According to PBEsol on HSE06 geometries, the Y_Al–v_O center in alpha-Al2O3 (R-3c) (charge -1, spin 1/2, about C1 symmetry, nucleus: O with 4 Al at 1.84 to 2.07 Å, 3.19 Å from the atom with the most spin) has an isotropic part of the ¹⁷O hyperfine tensor of -52.0 MHz, a uniaxial hyperfine constant b of the oxygen-17 nucleus (A∥ = a + 2b) of -5.90 MHz, an eQV_zz/h at the ¹⁷O nucleus of 2.25 MHz and a site spin magnetisation (Voronoi-cell integration) of 0.054 electrons.
According to B3LYP-D4/C-PCM, the fourth first-order saddle point for rupture of the Si-O bond of the SiF3-OSi(OH)3 cluster (a model of SiO2) by H3PO4 in aqueous solution (4 further explicit waters, etchant at 1 mol/L, associative path; at this point: H transfer) has a Si-O bond distance (bond to the leaving group) of 1.973 Å and a magnitude of the imaginary wavenumber of 268 cm-1.
At the r²SCAN on r²SCAN+rVV10 geometries level, a surface O atom (bonded to 2 Ti, and to Si of the adsorbate; 0.1 Å above the adsorbate-free surface's top heavy atom) beside reacted SiMe3Cl (split into C3H9Si (on O) and Cl (on Ti)) on bare r-TiO2(110) (rutile phase) (surface concentration Γ = 0.87 nm⁻²) (remark: other products may be lower) shows a ground-state Bader charge of O of -1.42 e and a q_Bader(O) with the core hole (hole charge included) of -0.87 e.
At the binary-encounter-Bethe (BEB) theory on Hartree-Fock orbitals with an ωB97M-V threshold level, gaseous FeS (name: iron monosulfide) (remark: not checked against measurements) shows an electron-impact total ionization cross section (TICS) at 10 eV of 0.545 Å², an electron-impact total ionization cross section (TICS) at 12 eV of 1.70 Å², an electron-impact total ionization cross section (TICS) at 15 eV of 3.28 Å², an electron-impact total ionization cross section (TICS) at 20 eV of 5.11 Å², an electron-impact total ionization cross section (TICS) at 30 eV of 7.14 Å² and an electron-impact total ionization cross section (TICS) at 50 eV of 8.28 Å².
At the r²SCAN+rVV10 level, the reaction As-Se + H2 → As-H + H-Se of one molecule with one As-Se bond in a-As2Se3 (single reaction site picked for a low TS: breaking bond 2.44 Å, first shell of attacked As 3 Se, first shell of leaving Se 2 As, angle at leaving atom 84°) (remark: this method missed its lab check on reaction energies; a learned potential made the glass) shows a ΔE_rxn (vs. free molecule + empty glass, negative = favourable) of 0.28 eV.
According to RPBE, diffusion of the pair of substitutional Cl and a vacancy on Al sites along the Σ5 (310)[001] symmetric tilt grain boundary in CsCl-type IrAl (remark: not checked against measurements) has a migration energy barrier in the [001] direction of 1.81 eV, a migration energy barrier in the [1-30] direction of 5.04 eV, a lowest-direction migration energy relative to bulk of -0.35 eV and a migration barrier in the easiest direction minus the bulk's, plus the segregation energy of -2.38 eV.
At the PBEsol on rescaled r²SCAN geometries level, the Ru-Ti pair (Ru on Cu's site and Ti on Cu's site) in Cu (Fm-3m) (supercell, N_sites = 108) (remark: the same calculation in r2SCAN missed its lab check on indium's pairs in Cu and Ag; the interaction reaches far, so further shells and periodic images may matter) shows an E_bind for the most energetically favourable geometry found (positive if bound) of 0.762 eV.
At the rev-vdW-DF2 level, H-precovered Ir(211) (9.1 H per nm²) with adsorbed H2 (surface cell area 1.09 nm²) shows a Bader charge on the adsorbate (net) of -0.01 e, a work function change upon adsorption, ΔΦ of -0.02 eV and a harmonic ν_max of the adsorbate of 4251 cm-1.
According to LAK on r²SCAN geometries, a Zn atom (bonded to 5 O; 3.90 Å from the defect) at an O vacancy with one H 3.6 Å away (charge -1; as H on metal; the missing O was bonded to 2 In and 1 Zn; the metals nearest to the vacant site are In at 1.6 Å, In at 2.1 Å, In at 2.2 Å, Zn at 2.6 Å and Zn at 3.1 Å) in amorphous In-Ga-Zn oxide (In:Ga:Zn = 3:1:1) (remark: such values missed their lab check; a learned potential made the glass; it may ionize in a larger cell; metals trap two of the electrons, and in HSE06 such forms are almost never as stable as charge +1) has a ⁶⁷Zn quadrupolar coupling constant C_Q of 25.0 MHz.
According to PBE0-D3(BJ)//ωB97X-D3(BJ), the gas-phase ligand exchange PtH(CH3)(CO)2 + BH3 → PtH2(CO)2 + BH2CH3 (remark: not checked against measurements) has an enthalpy change from reactants to products at 298 K of -67.2 kJ mol⁻¹.
At the level of a mean-field microkinetic model on r²SCAN+rVV10//rev-vdW-DF2 (worse than guessing on published processes), thermal ALD of CuAl on Al/Cu-terminated η2-CuAl(001) (axes b < c < a) from Cu(acac)2, then Al(CH3)2Cl, then H2 (doses: 10 Pa for 2 s then 100 Pa for 10 s then 100 Pa for 10 s, with 5 s purges, acac: acetylacetonate) (remark: this model missed its lab check; growth from the precursor alone may be false; the precursor already loosens a ligand as it lands; the model has no sink for the precursor's carbon, so any that stays limits growth; saturation is unsure, as dense layers rebuild the surface; self-limited growth, off the film's composition, with solid Al2O3 favoured) shows a net Al atom uptake per ALD cycle at 200 °C of 0.068 atoms/nm² and a net Cu atom uptake per ALD cycle at 200 °C of 0.15 atoms/nm².
According to PBEsol on HSE06 geometries, a Pt_Ga center in zinc-blende GaAs (charge 0, spin 3/2, about Td symmetry, nucleus: Ga with 4 As at 2.45 Å, 6.94 Å from the atom with the most spin, mean of 12 alike) (remark: the ground state is unsure) has a site spin magnetisation (Voronoi-cell integration) of 0.001 electrons.
According to rev-vdW-DF2, the band of the torsion of OH bonded to Si (one mode per cell) at the reacting site before the step O-HfBr3* + NH3 → O-HfBr2(NH2)* + HBr (earlier: HfBr4 binds at O-H and loses Br as HBr) on α-cristobalite SiO2(101) with 4.9 single silanols per nm² (1.6 nm² cell) (remark: such values missed their lab check in r2SCAN+rVV10) has a harmonic frequency of 475 cm-1.
According to harmonic transition-state theory on rev-vdW-DF2, the SiHCl3* → SiHCl2* + Cl* step on Si-terminated NiSi2(111) at a CO precoverage of 7.8 nm⁻² (surface cell area 1.15 nm²) (remark: this method missed its lab check on clean surfaces' barriers; the layer has a lower arrangement that the search missed; the surface itself rearranges; counts from the reactant's rearranged layer; the top may be too high, as its layer is in a higher form than the reactant's; the layer is metastable; the barrier may be too low, as DFT didn't follow the whole path) has a log10(reaction probability per collision from the gas) at 300 °C, site blocking by the layer ignored of -18.4.
According to r²SCAN on HSE06 geometries, Y on La's site next to Y on La's site in hexagonal La2O3 (P-3m1) (charge +1, spin 1/2, about Cs symmetry, nucleus: La with 7 O at 2.35 to 2.74 Å, 4.76 Å from the atom with the most spin) has a site spin magnetisation (Voronoi-cell integration) of 0.003 electrons.
At the PBEsol on HSE06 geometries level, the Hf_Al–Ti_Al center in wurtzite AlN (charge +1, spin 1/2, about Cs symmetry, nucleus: Al with 4 N at 1.87 to 1.91 Å, 2.96 Å from the atom with the most spin, mean of 2 alike) (remark: the isotropic part lacks core polarization) shows a ²⁷Al Fermi contact coupling A_iso of 3.91 MHz and a ²⁷Al anisotropic hyperfine constant b (A∥ = a + 2b) of 0.52 MHz.
At the r2SCAN meta-GGA level, substitutional Mn (for Al) at the Al3Sc/wurtzite-AlN (111)/(000-1) coincidence interface, AlN N-terminated (most stable site, solute coverage 1 atom per 1.16 nm², 4:13 coincidence cell, 13.9° rotation, AlN strained 3.2% and 3.2%) (remark: an idealized interface, with no sites tried inside the AlN) shows a closest Mn-Al separation at the solute atom of 2.54 Å, a closest Mn-Sc separation at the solute atom of 2.85 Å, a Bader charge of solute Mn of -0.44 e, a Hirshfeld magnetic moment of the Mn solute of 3.38 Bohr magnetons and a manganese solute atomic volume from Voronoi analysis of 17.0 Å3.
According to PBEsol ΔSCF on HSE06 geometries, a Si atom (bonded to 2 Si at 2.35 to 2.37 Å and 1 Ge at 2.42 Å; 0.0 Å from the defect's centre; 0.6 Å into the Si0.75Ge0.25 from the interface) at a Si dangling bond (backed by two Si and one Ge) (charge -1; 0.6 Å into the Si0.75Ge0.25 from the interface) in a stack of nitrided SiO2 on Si0.75Ge0.25(110) coherently strained to Si (remark: atoms' shifts narrowly missed their lab check; one small model of the interface; the frozen core made Si's shifts 12% too large in test molecules) has a Si 2p core-level shift relative to the mean binding energy inside defect-free Si0.75Ge0.25 of -1.20 eV, an initial-state contribution to the Si 2p core-level shift relative to the mean line position inside defect-free Si0.75Ge0.25 of -1.27 eV and a screening part of ΔBE(Si 2p) vs. avg. BE inside defect-free Si0.75Ge0.25 of 0.07 eV.
According to r²SCAN-D4/SMD//B3LYP-D4, the aqueous oxidation of the Si-Si bond of Si(SiH3)2F-SiH3 (a silicon cluster model) by peracetic acid with HF (multi-step oxidation pathway, 3 extra explicit waters, 1 mol L⁻¹ pre-associated etchant) (remark: this method missed its lab check) has a free energy of the pre-reaction complex with respect to the isolated reactants at 25 °C of 23.0 kJ mol⁻¹, a free energy of the adduct intermediate relative to the isolated reactants at 25 °C of 39.0 kJ mol⁻¹, a free energy of the second transition state (formation of the Si-O bond, cleavage of the Si-Si and O-O bonds and 3 hydrogen transfers) with respect to the isolated reactants at 25 °C of 38.9 kJ mol⁻¹ and a G(product complex) − G(separated reactants) at 25 °C of -481.9 kJ mol⁻¹.
At the rev-vdW-DF2 level, Si2Cl6(ads) → SiCl2SiCl3(ads) + Cl(ads) on Si-terminated CoSi2(111), iPr-dad-precovered at 0.7 nm⁻² (1.49 nm² cell, iPr-dad: 1,4-diisopropyl-1,4-diazabutadiene) (remark: this method missed its lab check on clean surfaces' barriers; the clean surface's cell may differ in width) shows a coverage-induced shift of the transition-state energy from its clean-surface value, both relative to the gas phase of -0.17 eV.
According to HISS, C interstitial (C_i) near the interface, nitrided SiO2 on 4H-SiC polar faces (1.8 Å into the amorphous SiO2 from interface 1, the Si face, (0001), of 4H-SiC against nitrided SiO2, bonded to 1 C + 1 H at charge +2, bonded to 1 C + 2 Si at charge -2) (remark: one site in one model; one charge is only metastable; not converged with the cell's size; the same calculation in HSE06 missed its lab check) has a -1/-2 CTL referenced to the 4H-SiC VBM of 3.86 eV.
According to HSE06 ΔSCF on r²SCAN+rVV10 geometries, a surface Zn atom (bonded to O and 2 F, and to F of the adsorbate; 1.2 Å below the adsorbate-free surface's top heavy atom) beside intact adsorbed MoF6 on fluorinated wurtzite ZnO(10-10), with 11.9 F per nm² (coverage 0.75 per nm²) (remark: its lab check passed, but had no case like this; the surface is metastable, as it has a lower form; partly dissociated, with a bond stretched by over 18%; at best metastable, as a reacted form is lower; a bond of the surface opens) has a Zn 2p3/2 binding energy shift relative to the substrate peak of 0.44 eV.
According to r²SCAN+rVV10, the reaction Cl(g) + H* → HCl(g) (abstraction by a radical) at a surface Si atom on H-covered 4H-SiC(0001) (0.98 nm² cell) (remark: not checked against measurements) has an E_rxn (non-interacting reactants to non-interacting products) of -0.66 eV, a reaction energy from isolated reactants to adsorbed products (before desorption) of -0.93 eV and a ΔE_des (gaseous product) of 0.27 eV.
According to scalar-relativistic Hartree-Fock, an isolated neutral La–Re atom pair (lowest electronic state found, head-on collision, vs. center-of-mass energy) (remark: not checked against measurements) has a minimum interatomic separation R_min in a collision at 1000 eV of 0.765 Å and a minimum interatomic separation R_min in a collision at 3000 eV of 0.564 Å.
According to rev-vdW-DF2, the reaction AlH(CH3)2* → AlH(CH3)* + CH3* on Al-terminated γ-TiAl(110) precovered with 4.4 N(CH3)2 per nm² (1.37 nm² cell) (remark: this method missed its lab check on clean surfaces' barriers; the layer rearranges into a higher form than its reference, and a lower one may exist; an adsorbed state may be short-lived; only an estimate, as no saddle converged; further bonds break past the saddle) has an activation barrier relative to the adsorbed reactant of 0.60 eV.
According to r2SCAN meta-GGA, an In atom (bonded to 5 O and 1 H; to 5 O without the defect; 1.80 Å from the defect) at interstitial H (charge -1; as H on metal; nearest metals In at 1.8 Å, In at 1.8 Å, Ga at 3.0 Å, Ga at 3.1 Å and In at 3.3 Å) in amorphous InGaO_x (In/Ga = 2/1) (remark: not checked against measurements; a learned potential made the glass; usually not the lowest form at this charge; without the cell's charged background, about 0.2 eV higher per unit of positive charge; with the core hole its sign may differ) has an In 1s binding energy shift in the initial-state approximation, relative to the In mean in the pristine film of -0.24 eV and an initial-state indium 1s core-electron binding energy minus that of the same atom without the defect of -0.08 eV.
At the r²SCAN on HSE06 geometries level, a Co_i center in zinc-blende Si0.5Ge0.5 (an ordered alloy, charge 0, spin 3/2, about Td symmetry, nucleus: Si with 4 Ge at 2.40 Å, 4.61 Å from the atom with the most spin, mean of 12 alike) shows a site spin magnetisation (Voronoi-cell integration) of 0.022 electrons.
According to PBEsol ΔSCF on r²SCAN geometries, an Al atom (bonded to 1 O at 1.86 Å and 7 Ti at 2.79 to 3.07 Å; bonded to the added O; in the electrode's outer plane) at interstitial O (1.9 Å into the monoclinic HfO2(001) from the electrode's outer plane) in a stack of monoclinic HfO2(001) sandwiched between Ti3AlC(001) electrodes (remark: atoms' shifts narrowly missed their lab check; one small model of the interface; the stack's own moments are left out) has a Fermi-level-referenced Al 2p binding energy (calibrated with one measured line) of 73.13 eV.
At the r²SCAN with HSE06 band edges level, a Ce_Ba center in tetragonal perovskite BaTiO3 (Δμi = 0 for all elements, relative to the elemental phases) (remark: the perfect host is probably unstable at 0 K; not checked against measurements) shows a midgap formation energy of -2.65 eV and a lowest-formation-energy charge state at midgap of 2 e.
According to r²SCAN on r²SCAN+rVV10 geometries, a Cl atom (bonded to Ta) of intact adsorbed TaCl5 on clean (100) facet of the cubic polymorph of TaN (distorted structure) (surface concentration Γ = 0.65 nm⁻²) (remark: the thin slab distorts; the surface is metastable, as it has a lower form) has a ground-state Bader charge of Cl of -0.64 e.
At the G0W0@ωB97X-D3(BJ)//ωB97X-D3(BJ) level, gaseous CF3CH2I (name: 1,1,1-trifluoro-2-iodoethane) (remark: not checked against measurements) shows a binding energy of occupied level 11, counted from the highest, with levels of like energy grouped of 20.5 eV, a binding energy of occupied level 12, counted from the highest, with levels of like energy grouped of 21.6 eV, a binding energy of occupied level 13, counted from the highest, with levels of like energy grouped of 22.9 eV, a binding energy of occupied level 14, counted from the highest, with levels of like energy grouped of 26.0 eV, a binding energy of occupied level 15, counted from the highest, with levels of like energy grouped of 38.4 eV and a binding energy of occupied level 16, counted from the highest, with levels of like energy grouped of 41.1 eV.
At the LAK on r²SCAN geometries level, a Zn atom (bonded to 3 O; to 4 O without the defect; 1.62 Å from the defect) at an O vacancy (charge 0; the missing O was bonded to 1 Ga and 2 Zn; nearest metals Ga at 1.5 Å, Zn at 1.6 Å, Zn at 1.7 Å, Zn at 3.5 Å and Zn at 3.6 Å) in amorphous GaZnO_x (Ga/Zn = 1/1) (remark: such values missed their lab check; a learned potential made the glass) shows a ⁶⁷Zn quadrupolar coupling constant C_Q of 16.2 MHz.